Crystal & Symmetry & Theory & Result \\
\hline
Au5In2Al & Cm & r2SCAN meta-GGA & interband contribution to ε$_{2}$ at 0.5 eV 133; interband contribution to ε$_{2}$ at 0.75 eV 84; interband contribution to ε$_{2}$ at 1 eV 57; interband contribution to ε$_{2}$ at 1.25 eV 40; interband contribution to ε$_{2}$ at 1.5 eV 29; interband contribution to ε$_{2}$ at 2 eV 20 \\
CuAlTe2 & I-42d & r2SCAN+rVV10 & Al quadrupolar coupling magnitude 0.079 MHz; highest-frequency Al NQR line 0.024 MHz; electric field gradient (EFG) V$_{zz}$ at tellurium nuclei -18.8 ×10²¹ V/m²; EFG asymmetry (Te) 0.77 \\